La$_3$RuIn(10$\bar{1}$0) slab in No. 194, 6.5 Å film by BLYP → density of states within about 0.2 eV of the Fermi energy 1.179 states/eV per atom
Y$_3$Zn$_2$Ga, (110)-oriented film, about 8 Å thick, with Sn for the outermost Ga by HSEsol → density of states within about 0.2 eV of the Fermi energy 0.564 states/eV per atom
Sc$_2$O(110) slab in No. 141, 10.8 Å film by HSE → density of states within about 0.2 eV of the Fermi energy 0.429 states/eV per atom
SrIrBN(100) slab in No. 129, 5.6 Å film by HSE → density of states within about 0.2 eV of the Fermi energy 0.252 states/eV per atom
HfAuAl(11$\bar{2}$0) slab in No. 187, 8.8 Å film by MS1 → density of states within about 0.2 eV of the Fermi energy 0.814 states/eV per atom
SnMoS$_3$Se in No. 12, two-dimensional crystal, 2 layers by DFT-LDA → density of states within about 0.2 eV of the Fermi energy 0.443 states/eV per atom
MnNi$_2$Zn(100) slab in No. 139, 3.7 Å film by WC → density of states within about 0.2 eV of the Fermi energy 0.642 states/eV per atom, spin polarization around the Fermi energy -18.00 %, maximum local spin moment 4.043 μB
PtAgBi$_2$(10$\bar{1}$0) slab in No. 164, 3.8 Å film by r²SCAN+SOC → density of states within about 0.2 eV of the Fermi energy 0.208 states/eV per atom
PtNi$_5$(110) slab in No. 123, 3.6 Å film by optPBE-vdW → density of states within about 0.2 eV of the Fermi energy 1.695 states/eV per atom, spin polarization around the Fermi energy -70.67 %, maximum local spin moment 0.733 μB
Zr2InN in Cmcm, (001) surface, 6.9 Å film by HSEsol → density of states within about 0.2 eV of the Fermi energy 0.487 states/eV per atom
Y5SiSe5 in C2/m, (100) surface, 6.1 Å film by DFT-LDA → density of states within about 0.2 eV of the Fermi energy 0.333 states/eV per atom
Cr$_2$NbMoN$_4$(11$\bar{2}$0) slab in No. 156, 7.0 Å film by r²SCAN → density of states within about 0.2 eV of the Fermi energy 0.624 states/eV per atom